We ran PBEsol on Rb2K2ZnP2 (space group R-3m) and found that its lowest optical phonon at the zone centre (negative if imaginary) is 45.77 cm⁻¹. We ran MACE-MPA-0 (machine-learned potential) on tetragonal Co3Cu5 (space group P4/mmm) and found that its lowest optical phonon at the zone centre (negative if imaginary) is 68.70 cm⁻¹. We ran MACE-MPA-0 (machine-learned potential) on monoclinic Sr5Te4Se (space group C2/m) and found that its lowest optical phonon at the zone centre (negative if imaginary) is 55.05 cm⁻¹. When In2AlP3 (space group Imm2) is calculated with r2SCAN, the lowest optical phonon at the zone centre (negative if imaginary) is 72.27 cm⁻¹.